Simulation summary

- NaO4V2 (space group Pmmn, No. 59): r2SCAN+U shear modulus 42.5 GPa, Young's modulus 109 GPa, Poisson ratio 0.29, density 3.76 g/cm³, hydrostatic bulk modulus 75.3 GPa, universal anisotropy index 8.1
- AsFe2LaN (space group Cmcm, No. 63): r2SCAN shear modulus 69.2 GPa, Young's modulus 175 GPa, Poisson ratio 0.26, density 7.29 g/cm³, hydrostatic bulk modulus 122 GPa, universal anisotropy index 0.32
- Ag8BaZn4 (space group I4/mmm, No. 139): r2SCAN shear modulus 17.9 GPa, Young's modulus 49.9 GPa, Poisson ratio 0.39, density 8.75 g/cm³, hydrostatic bulk modulus 77.8 GPa, universal anisotropy index 1.8
- AlHfPt (space group P-62m, No. 189): r2SCAN shear modulus 46.5 GPa, Young's modulus 128 GPa, Poisson ratio 0.38, density 12.7 g/cm³, hydrostatic bulk modulus 174 GPa, universal anisotropy index 6.0
- Ca4In3Mg (space group R-3m, No. 166): r2SCAN shear modulus 22.3 GPa, Young's modulus 55.3 GPa, Poisson ratio 0.24, density 3.83 g/cm³, hydrostatic bulk modulus 35.2 GPa, universal anisotropy index 2.7
- AlGa3Pd2Sc2 (space group Cm, No. 8): r2SCAN shear modulus 56.1 GPa, Young's modulus 145 GPa, Poisson ratio 0.29, density 6.63 g/cm³, hydrostatic bulk modulus 116 GPa, universal anisotropy index 0.63
- TiPd5Ge (space group P4/mmm): r2SCAN shear modulus 72.2 GPa, Young's modulus 191 GPa, Poisson ratio 0.32, density 10.1 g/cm³, hydrostatic bulk modulus 178 GPa, universal anisotropy index 0.28
- AgF8Zn3 (space group Cm, No. 8): r2SCAN shear modulus 18.2 GPa, Young's modulus 48.0 GPa, Poisson ratio 0.32, density 4.74 g/cm³, hydrostatic bulk modulus 42.6 GPa, universal anisotropy index 2.7
- Ge4N3Sc10 (space group I4/mmm, No. 139): r2SCAN shear modulus 74.2 GPa, Young's modulus 183 GPa, Poisson ratio 0.23, density 4.44 g/cm³, hydrostatic bulk modulus 113 GPa, universal anisotropy index 0.19
- BiSnTi (space group Fddd, No. 70): r2SCAN shear modulus 44.2 GPa, Young's modulus 113 GPa, Poisson ratio 0.27, density 8.98 g/cm³, hydrostatic bulk modulus 82.2 GPa, universal anisotropy index 0.16
- Sr8SnBi5 (space group I-4): r2SCAN+rVV10 shear modulus 18.5 GPa, Young's modulus 46.3 GPa, Poisson ratio 0.25, density 5.98 g/cm³, hydrostatic bulk modulus 31.3 GPa, universal anisotropy index 0.50
- AuMoV (space group C2/m, No. 12): r2SCAN shear modulus 55.3 GPa, Young's modulus 150 GPa, Poisson ratio 0.36, density 12.1 g/cm³, hydrostatic bulk modulus 172 GPa, universal anisotropy index 1.8
- Ru2Se3Te (space group Pm, No. 6): r2SCAN+rVV10 shear modulus 30.3 GPa, Young's modulus 75.2 GPa, Poisson ratio 0.24, density 7.46 g/cm³, hydrostatic bulk modulus 27.8 GPa, universal anisotropy index 5.4
- C6H8MnO4S2 (space group P2_12_12, No. 18): r2SCAN+rVV10 shear modulus 13.2 GPa, Young's modulus 33.5 GPa, Poisson ratio 0.27, density 2.10 g/cm³, hydrostatic bulk modulus 21.0 GPa, universal anisotropy index 1.2
- C32H30Ag2N4O8 (space group P-1): r2SCAN+rVV10 shear modulus 11.6 GPa, Young's modulus 30.3 GPa, Poisson ratio 0.31, density 1.97 g/cm³, hydrostatic bulk modulus 18.3 GPa, universal anisotropy index 9.5
- C5H4NO3PSn (space group P2_1/c, No. 14): r2SCAN+rVV10 shear modulus 5.7 GPa, Young's modulus 13.0 GPa, Poisson ratio 0.13, density 2.48 g/cm³, hydrostatic bulk modulus 4.3 GPa, universal anisotropy index 18